ordered Ba0.5Sr0.5FeO3 [P4/mmm], +4.5% shear, axes [001] and [100] / GGA-PBEsol / theoretical energy band gap 0.00 eV
Nb9AsO25 [P4/n], -3% [110] uniaxial strain / HSE / theoretical energy band gap 3.76 eV